Simulation summary

AuC₄Rh₅ (space group P2₁/c, #14); DFT-r2SCAN (remark: the magnetic order is undecided); net spin moment: 0.03 μ_B/atom
O₇SbTa₂ (space group Cc, #9); r²SCAN+rVV10; net spin moment: 0.00 μ_B/atom
Pd₁₂ScTi₃ (space group Im3̄m, #229); DFT-r2SCAN; net spin moment: 0.00 μ_B/atom
FeVO4 (space group Cmcm); r²SCAN+U; net spin moment: 0.00 μ_B/atom
O₄WZr (space group C2/c, #15); DFT-r2SCAN; net spin moment: 0.00 μ_B/atom
BiGaO2 (space group P63/mmc); r²SCAN+rVV10; net spin moment: 0.00 μ_B/atom
CsInO₂ (space group I4̄2d, #122); r²SCAN+rVV10; net spin moment: 0.00 μ_B/atom
Nd₂O₆TiV (space group P4/mnc, #128); DFT-r2SCAN (remark: 4f moments left out); net spin moment: 0.00 μ_B/atom
CdCuO₂ (space group I4₁/amd, #141); DFT-r2SCAN; net spin moment: 0.00 μ_B/atom
Ge₃Si (space group Pmna, #53); DFT-r2SCAN; net spin moment: 0.00 μ_B/atom
C₃SnSr₂ (space group Fmmm, #69); r²SCAN+rVV10 (remark: the magnetic order is undecided); net spin moment: 0.03 μ_B/atom
CCr₆N₃ (space group R3, #146); DFT-PBEsol; net spin moment: 0.00 μ_B/atom
O₅Pt₂Se (space group P3m1, #156); r²SCAN+rVV10; net spin moment: 0.00 μ_B/atom
AsPZr (space group P4/nmm, #129); r²SCAN+rVV10; net spin moment: 0.00 μ_B/atom
AsBCsFO₄ (space group P2₁3, #198); HSEsol; net spin moment: 0.00 μ_B/atom
CuFeTeS (space group P3m1); DFT-r2SCAN; net spin moment: 0.00 μ_B/atom